{"compound": "amorphous SiO₂ surface at a coverage of 4.1 OH per nm²", "system": "surface O atom (bonded to Si, and to Si of the adsorbate; 0.3 Å below the adsorbate-free surface's top heavy atom; one of 2 alike) beside the adsorbed product of the step O-H* + O-SiH2I* → (O)2SiH2* + HI (earlier: SiH2I2 binds at O-H and loses I as HI), 0.69 nm⁻² coverage", "method": "r²SCAN on r²SCAN+rVV10 geometries", "remark": "one small patch, and a learned potential made the glass; the surface is metastable, as it has a lower form; the product may have lower forms", "Bader charge of O (ground state) [e]": -1.62, "Bader charge of O (with the core hole, counting its charge) [e]": -0.90, "range of the initial-state O 1s shifts over the like atoms (highest less lowest) [eV]": 0.16}